r2SCAN run on Lu15In4ZrN20 in R3m finished: heat of formation = -1.64 eV/atom
r2SCAN run on Ba₆Al₁₂O₂₃(O₂) in C2, no. 5 finished: heat of formation = -3.22 eV/atom
HSE06 run on Ga₄Al₂O₇ in Cmc2₁, no. 36 finished: heat of formation = -2.21 eV/atom
r2SCAN run on Mg₂HgAs₂ in Ibca, no. 73 finished: heat of formation = -0.44 eV/atom
r2SCAN run on LiNb₁₂C₉O₆ in P-31m, no. 162 finished: heat of formation = -1.28 eV/atom
r2SCAN run on Ta₃Au₂C₂ in R-3m, no. 166 finished: heat of formation = -0.48 eV/atom
r2SCAN run on wurtzite BeSe finished: heat of formation = -0.93 eV/atom
r2SCAN run on CoMnMoN3 in Cm finished: heat of formation = -0.40 eV/atom
r2SCAN run on CsMn3WSi8O24 in P2 finished: heat of formation = -2.69 eV/atom
r2SCAN run on Mg₂HfTiPd₄Cd₂ in C2/m, no. 12 finished: heat of formation = -0.54 eV/atom
r2SCAN+rVV10 run on NiZr₁₉Br₁₉ in R-3, no. 148 finished: heat of formation = -1.08 eV/atom
r2SCAN run on GdNiO₃ in Pnma, no. 62 finished: heat of formation = -2.46 eV/atom
r2SCAN run on Nb₇Ir₂₂Zn₇ in C2/m, no. 12 finished: heat of formation = -0.55 eV/atom
r2SCAN run on perovskite LaLuO₃ finished: heat of formation = -3.78 eV/atom
r2SCAN run on HfV₂O₇ in P2₁, no. 4 finished: heat of formation = -2.91 eV/atom
r2SCAN run on Ta₈MoN₁₅ in C2/m, no. 12 finished: heat of formation = -1.15 eV/atom